When the (100) facet of Zr3B4 (Immm) (t_film = 8.0 Å) is calculated with DFT-r2SCAN, the average nearest-neighbor distance is 2.081 Å, the slab thickness between the outermost nuclei is 6.636 Å and the shortest interatomic distance is 1.741 Å. When the (11-20) facet of CaZnGe (P6_3/mmc) (t_film = 4.2 Å) is calculated with DFT-r2SCAN, the average nearest-neighbor distance is 2.598 Å, the slab thickness between the outermost nuclei is 2.061 Å and the shortest interatomic distance is 2.403 Å. When the (001) facet of W4AlSe8 (F-43m) (t_film = 5.1 Å) is calculated with DFT-r2SCAN, the average nearest-neighbor distance is 2.461 Å, the slab thickness between the outermost nuclei is 3.260 Å and the shortest interatomic distance is 2.417 Å. We ran DFT-HSE06 on the (010) facet of Ti2N2O (Cmc2_1) (t_film = 12.0 Å) and found that its average nearest-neighbor distance is 1.813 Å, its slab thickness between the outermost nuclei is 11.74 Å and its shortest interatomic distance is 1.734 Å. When the (100) facet of MgNiIn (Pnma) (t_film = 12.8 Å) is calculated with DFT-r2SCAN, the average nearest-neighbor distance is 2.547 Å, the slab thickness between the outermost nuclei is 11.04 Å and the shortest interatomic distance is 2.474 Å. We ran DFT-r2SCAN on the (11-20) facet of Al4N2PAs (P3m1) (t_film = 5.3 Å) and found that its average nearest-neighbor distance is 2.023 Å, its slab thickness between the outermost nuclei is 4.643 Å and its shortest interatomic distance is 1.786 Å. When the (0001) facet of VCo2Ni (R-3m) (t_film = 17.9 Å) is calculated with DFT-PBEsol (remark: doubtful), the average nearest-neighbor distance is 2.397 Å, the slab thickness between the outermost nuclei is 15.94 Å and the shortest interatomic distance is 2.356 Å. When the (001) facet of CrPd3Au (C2/c) (t_film = 9.0 Å) is calculated with DFT-r2SCAN (remark: not the ground state), the average nearest-neighbor distance is 2.731 Å, the slab thickness between the outermost nuclei is 6.989 Å and the shortest interatomic distance is 2.683 Å. We ran DFT-PBEsol on a slab model of the (0001) surface of TaCo2Ni (thickness ≈ 12 Å, indices referred to the ordered cell, Cu substituted for the outermost Co) and found that its average nearest-neighbor distance is 2.472 Å, its geometric thickness (center to center of the outermost atoms) is 10.48 Å and its substituent–host NN distance in the slab is 2.558 Å. When the (10-10) facet of Ni2Cu7 (P-31m) (t_film = 15.0 Å) is calculated with DFT-r2SCAN, the average nearest-neighbor distance is 2.455 Å, the slab thickness between the outermost nuclei is 13.67 Å and the shortest interatomic distance is 2.356 Å. We ran DFT-PBEsol on the (110) facet of CrIrGa2 (Fm-3m) (t_film = 8.5 Å) and found that its average nearest-neighbor distance is 2.566 Å, its slab thickness between the outermost nuclei is 6.829 Å and its shortest interatomic distance is 2.519 Å. When a slab model of the (001) surface of Pd2Te (ca. 12 Å thick, outermost palladium exchanged for nickel) is calculated with DFT-PBEsol, the average nearest-neighbor distance is 2.583 Å, the geometric thickness (center to center of the outermost atoms) is 10.10 Å and the substituent–host NN distance in the slab is 2.486 Å. We ran DFT-r2SCAN on the (010) facet of TiCoNi2Al2 (Cmmm) (t_film = 12.4 Å) and found that its average nearest-neighbor distance is 2.464 Å, its slab thickness between the outermost nuclei is 10.38 Å and its shortest interatomic distance is 2.406 Å. We ran DFT-r2SCAN on the (10-11) facet of MgNi4P2 (R-3m) (t_film = 9.7 Å) and found that its average nearest-neighbor distance is 2.253 Å, its slab thickness between the outermost nuclei is 8.359 Å and its shortest interatomic distance is 2.148 Å. When the (11-20) facet of RaCa2As2 (P-3m1) (t_film = 4.9 Å) is calculated with DFT-HSE06, the average nearest-neighbor distance is 2.933 Å, the slab thickness between the outermost nuclei is 2.362 Å and the shortest interatomic distance is 2.846 Å. When the (001) facet of PdHg (P2_13) (t_film = 7.8 Å) is calculated with DFT-r2SCAN, the average nearest-neighbor distance is 2.684 Å, the slab thickness between the outermost nuclei is 5.966 Å and the shortest interatomic distance is 2.641 Å. We ran DFT-PBEsol on the (101) facet of Fe2Ir3Zn (P4/mmm) (t_film = 5.2 Å) and found that its average nearest-neighbor distance is 2.478 Å, its slab thickness between the outermost nuclei is 4.466 Å and its shortest interatomic distance is 2.291 Å. When the (101) surface of Ti2WSi2 (P4/mbm) (10.6 Å film) is calculated with DFT-r2SCAN, the average nearest-neighbor distance is 2.464 Å, the slab thickness between the outermost nuclei is 10.11 Å and the shortest interatomic distance is 2.347 Å. When the (100) surface of LaRhPdSbAs (P4/nmm) (8.9 Å film) is calculated with DFT-r2SCAN, the average nearest-neighbor distance is 2.650 Å, the slab thickness between the outermost nuclei is 7.240 Å and the shortest interatomic distance is 2.377 Å. When the (100) facet of plutonium oxychloride (P4/nmm) (t_film = 5.9 Å) is calculated with DFT-PBEsol, the average nearest-neighbor distance is 2.458 Å, the slab thickness between the outermost nuclei is 3.905 Å and the shortest interatomic distance is 2.182 Å. We ran DFT-HSE06 on the (100) facet of Ga3AlP3As (Pmm2) (t_film = 9.7 Å) and found that its average nearest-neighbor distance is 2.362 Å, its slab thickness between the outermost nuclei is 8.434 Å and its shortest interatomic distance is 2.328 Å. When the (001) facet of In2GaAlSe6 (C2/c) (t_film = 5.3 Å) is calculated with DFT-HSE06, the average nearest-neighbor distance is 2.439 Å, the slab thickness between the outermost nuclei is 3.588 Å and the shortest interatomic distance is 2.313 Å. When the (100) surface of MgHg2Te3 (Cmc21) (6.9 Å film) is calculated with DFT-HSE06, the average nearest-neighbor distance is 2.768 Å, the slab thickness between the outermost nuclei is 4.873 Å and the shortest interatomic distance is 2.740 Å. When the (110) surface of TiVAl2 (P4/mmm) (3.8 Å film) is calculated with DFT-r2SCAN, the average nearest-neighbor distance is 2.623 Å, the slab thickness between the outermost nuclei is 1.960 Å and the shortest interatomic distance is 2.497 Å.